First-principles data

TASK gives AgBS2 (space group I-42d) a calculated direct–fundamental bandgap difference (TASK) of 0.16 eV.
TASK predicts that monoclinic Na2ZnSnO4 (space group P2/m) has a calculated direct–fundamental bandgap difference (TASK) of 0.03 eV.
TASK gives tetragonal VBO4 (space group I-4) a calculated direct–fundamental bandgap difference (TASK) of 0.00 eV.
TASK predicts that hexagonal ordered GaSe0.75S0.25 (space group P6_3mc) has a calculated direct–fundamental bandgap difference (TASK) of 0.11 eV.
TASK gives GeP2Se6 (space group R3) a calculated direct–fundamental bandgap difference (TASK) of 0.16 eV.
TASK gives orthorhombic PtGeSe (space group Pca2_1) a calculated direct–fundamental bandgap difference (TASK) of 0.60 eV.
TASK predicts that tetragonal ordered Mg0.5Cd0.5Te (space group P-4m2) has a calculated direct–fundamental bandgap difference (TASK) of 0.00 eV.
TASK predicts that pyrite-type GeN2 (space group Pa-3) has a calculated direct–fundamental bandgap difference (TASK) of 0.47 eV.
TASK gives orthorhombic BaZn2Sb2 (space group Pnma) a calculated direct–fundamental bandgap difference (TASK) of 0.00 eV.
TASK predicts that gamma-germanium nitride (space group Fd-3m) has a calculated direct–fundamental bandgap difference (TASK) of 0.03 eV.
TASK gives rhombohedral Rb4BeP2 (space group R-3m) a calculated direct–fundamental bandgap difference (TASK) of 0.15 eV.
TASK gives cubic beryllium telluride (space group F-43m) a calculated direct–fundamental bandgap difference (TASK) of 1.62 eV.
TASK gives ilmenite-type cadmium titanate a calculated direct–fundamental bandgap difference (TASK) of 0.06 eV.